Within HSE, LaYO3 (Ibca) is found to have a net magnetic moment μ of 0.00 μ_B/atom.